tetragonal intermetallic MgLa₃Al₂ (P4/mmm), gallium substitutional on aluminum (GaAl), site fraction 1/8 by DFT-LDA -> density of states N(E) averaged over approximately EF ± 0.4 eV 0.826 states/eV per atom